Simulation summary

## Sr2C7P (P-1), wavelength: 633, thickness: 10
r²SCAN+rVV10, for the best-conducting or the mean polarisation results
lowest plasmon resonance energy (max-conductivity or avg. polarization): 1.74 eV

## BiAcTe (P4/nmm)
r²SCAN, for the best-conducting or the mean polarisation results
lowest plasmon resonance energy (max-conductivity or avg. polarization): 2.06 eV

## Hg2BaLi5 (R-3m), wavelength: 555, thickness: 10
r²SCAN, for the best-conducting or the mean polarisation results
remark: above a zero of ε1 at 4.76 eV that is too damped to count
lowest plasmon resonance energy (max-conductivity or avg. polarization): 7.25 eV

## NbCaO3 (Imma)
r²SCAN, for the best-conducting or the mean polarisation results
lowest plasmon resonance energy (max-conductivity or avg. polarization): 2.22 eV

## HfKS2 (R-3m), wavelength: 633, thickness: 10
PBE, for the best-conducting or the mean polarisation results
lowest plasmon resonance energy (max-conductivity or avg. polarization): 1.75 eV
photon energy at which the imaginary part of the interband dielectric function reaches 1 (highest-conductivity polarization or polarization average): 2.53 eV

## Sc2Cd6SnC (R3m), wavelength: 532, thickness: 10
PBEsol, for the best-conducting or the mean polarisation results
lowest plasmon resonance energy (max-conductivity or avg. polarization): 10.38 eV

## SnAc2Te4Se3 (Cmcm)
r²SCAN+rVV10, for the best-conducting or the mean polarisation results
remark: above a zero of ε1 at 3.42 eV that is too damped to count
lowest plasmon resonance energy (max-conductivity or avg. polarization): 13.85 eV

## Cu2Ca3NaO6 (Cm), wavelength: 633, thickness: 10
PBEsol, for the best-conducting or the mean polarisation results
lowest plasmon resonance energy (max-conductivity or avg. polarization): 2.70 eV

## HfSc2As2Te (P63/mmc)
r²SCAN, for the best-conducting or the mean polarisation results
lowest plasmon resonance energy (max-conductivity or avg. polarization): 18.21 eV

## Tc2Zr (Fd-3m), wavelength: 633, thickness: 10
PBEsol, for the best-conducting or the mean polarisation results
lowest plasmon resonance energy (max-conductivity or avg. polarization): 10.61 eV

## Mg4Al3Ge4 (C2/m)
r²SCAN, for the best-conducting or the mean polarisation results
lowest plasmon resonance energy (max-conductivity or avg. polarization): 15.51 eV

## Pt2KP2 (I4/mmm)
r²SCAN, for the best-conducting or the mean polarisation results
lowest plasmon resonance energy (max-conductivity or avg. polarization): 14.77 eV

## Tc2WZr (Fm-3m)
r²SCAN, for the best-conducting or the mean polarisation results
lowest plasmon resonance energy (max-conductivity or avg. polarization): 11.02 eV

## CaCu2Si2 (I4/mmm)
r²SCAN, for the best-conducting or the mean polarisation results
lowest plasmon resonance energy (max-conductivity or avg. polarization): 14.86 eV

## BaTaO3 (Pm-3m)
r²SCAN, for the best-conducting or the mean polarisation results
lowest plasmon resonance energy (max-conductivity or avg. polarization): 2.04 eV

## CuBe (Pm-3m), wavelength: 800, thickness: 10
PBE, for the best-conducting or the mean polarisation results
lowest plasmon resonance energy (max-conductivity or avg. polarization): 3.02 eV

## Sn2InRhBa (I4mm)
r²SCAN, for the best-conducting or the mean polarisation results
lowest plasmon resonance energy (max-conductivity or avg. polarization): 11.32 eV

## Ta2TiSrS6 (P-31m)
r²SCAN, for the best-conducting or the mean polarisation results
lowest plasmon resonance energy (max-conductivity or avg. polarization): 18.81 eV

## In2Mg2Li (C2/m)
r²SCAN, for the best-conducting or the mean polarisation results
lowest plasmon resonance energy (max-conductivity or avg. polarization): 11.35 eV

## MoZrP (P-62m)
r²SCAN, for the best-conducting or the mean polarisation results
lowest plasmon resonance energy (max-conductivity or avg. polarization): 21.10 eV

## Co3YB2 (P6/mmm)
r²SCAN, for the best-conducting or the mean polarisation results
remark: above a zero of ε1 at 1.28 eV that is too damped to count
lowest plasmon resonance energy (max-conductivity or avg. polarization): 13.52 eV

## AlMgLu (P-62m)
r²SCAN, for the best-conducting or the mean polarisation results
lowest plasmon resonance energy (max-conductivity or avg. polarization): 13.31 eV

## CaLu2C6 (I4/mmm)
r²SCAN, for the best-conducting or the mean polarisation results
lowest plasmon resonance energy (max-conductivity or avg. polarization): 2.69 eV

## AlPdLiSi (F-43m)
r²SCAN, for the best-conducting or the mean polarisation results
lowest plasmon resonance energy (max-conductivity or avg. polarization): 17.80 eV